{"formula": "C in place of one Ru atom in the top plane of the Ru(10-11) surface", "case": "C relaxes off the site", "xc": "RPBE on rescaled rev-vdW-DF2 geometries", "remark": "the same calculation in rev-vdW-DF2 missed its lab check on pure metals", "ΔE for host + CH₄(g) → host with C in place of one Ru + 2 H₂(g) + Ru(s) [eV]": 2.19, "impurity segregation energy, E(this site) − E(same site type 4.4 Å deep) [eV]": -2.46}
{"formula": "Ni in place of one Si atom in the top plane of the Co/Si-terminated CoSi(100) surface", "xc": "r2SCAN+rVV10 on rescaled rev-vdW-DF2 geometries", "remark": "the same calculation in rev-vdW-DF2 missed its lab check on pure metals; the slab may have a lower magnetic state; the clean slab may be magnetic; magnetic, but relaxed without spin", "ΔE_subst with ferromagnetic Ni(s) as source and Si(s) as sink [eV]": 1.98}
{"formula": "substitutional F at a site 3.7 Å below the Rh(100) surface", "xc": "BEEF-vdW on rescaled rev-vdW-DF2 geometries", "remark": "the same calculation in rev-vdW-DF2 missed its lab check on pure metals", "substitution energy ΔE_sub (F source: HF gas minus 0.5 H₂, Rh sink: solid Rh) [eV]": 3.49}
{"formula": "Al-terminated Al₃Ta(110) slab with In substituted at one Al site 5.3 Å below the surface", "xc": "r2SCAN+rVV10 on rescaled rev-vdW-DF2 geometries", "remark": "the same calculation in rev-vdW-DF2 missed its lab check on pure metals", "E_subst for In replacing Al, with μ(In) = E(InH₃, gas) − (3/2)E(H₂, gas) and μ(Al) = E(solid Al) per atom [eV]": -0.98}
{"formula": "substitutional C at the Ta site 1.2 Å below the Si-terminated TaSi₂(10-12) surface", "case": "C moves off-site on relaxation", "xc": "BEEF-vdW on rescaled rev-vdW-DF2 geometries", "remark": "the same calculation in rev-vdW-DF2 missed its lab check on pure metals; metastable, as the impurity lies lower away from the site", "ΔE for host + CH₄(g) → host with C in place of one Ta + 2 H₂(g) + Ta(s) [eV]": 4.72}
{"formula": "Al in place of one Ti atom 1.3 Å below the Al-terminated γ-TiAl(110) surface", "case": "indices of the four-atom cell", "xc": "r2SCAN+rVV10 on rescaled rev-vdW-DF2 geometries", "remark": "the same calculation in rev-vdW-DF2 missed its lab check on pure metals; the slab may have a lower magnetic state", "substitution energy E_sub (Al on the Ti site, elemental solid reference states) [eV]": -0.03, "impurity segregation energy, E(this site) − E(same site type 4.2 Å deep) [eV]": -0.15}
{"formula": "substitutional Ge at a site 2.1 Å below the Mo(110) surface", "xc": "BEEF-vdW on rescaled rev-vdW-DF2 geometries", "remark": "the same calculation in rev-vdW-DF2 missed its lab check on pure metals; run without spin, though it may be magnetic", "substitution energy E_sub (Ge on the Mo site, elemental solid reference states) [eV]": 0.26, "impurity segregation energy, E(this site) − E(same site type 4.4 Å deep) [eV]": 0.17}
{"formula": "antisite silicon on the cobalt sublattice of CoSi₂ at 1.9 Å depth from the Co/Si-terminated (110) surface", "xc": "RPBE on rescaled rev-vdW-DF2 geometries", "remark": "the same calculation in rev-vdW-DF2 missed its lab check on pure metals; metastable, as a structure with a displaced host atom lies lower", "substitution energy of Si for Co relative to solid Si and ferromagnetic bulk Co [eV]": 1.74, "impurity segregation energy, E(this site) − E(same site type 3.8 Å deep) [eV]": -0.12}
{"formula": "substitutional C on the Rh site 0.5 Å below the Si-terminated (011) surface of MnP-type RhSi", "case": "carbon atom shifts off its nominal site on relaxing, crystal axes b < a < c", "xc": "rev-vdW-DF2", "remark": "this method missed its lab check on pure metals", "ΔE for host + CH₄(g) → host with C in place of one Rh + 2 H₂(g) + Rh(s) [eV]": 4.63}
{"formula": "Ni/Si-terminated NiSi(111) with one Si atom 4.9 Å below the surface replaced by Br", "case": "lattice parameters b < a < c", "xc": "r2SCAN+rVV10 on rescaled rev-vdW-DF2 geometries", "remark": "the same calculation in rev-vdW-DF2 missed its lab check on pure metals", "substitution energy ΔE_sub (Br source: HBr gas minus 0.5 H₂, Si sink: solid Si) [eV]": 3.42}
{"formula": "Si-terminated ZrSi₂(021) slab with Br substituted at one Si site 5.6 Å below the surface", "case": "axes c < a < b", "xc": "RPBE on rescaled rev-vdW-DF2 geometries", "remark": "the same calculation in rev-vdW-DF2 missed its lab check on pure metals", "substitution energy ΔE_sub (Br source: HBr gas minus 0.5 H₂, Si sink: solid Si) [eV]": 2.94}
{"formula": "one boron atom incorporated on the silicon sublattice of TiSi at 5.0 Å below the Si/Ti-terminated (210) face", "case": "axes b < c < a", "xc": "rev-vdW-DF2", "remark": "this method missed its lab check on pure metals", "E_subst for B replacing Si, with μ(B) = E(BH₃, gas) − (3/2)E(H₂, gas) and μ(Si) = E(solid Si) per atom [eV]": -0.58}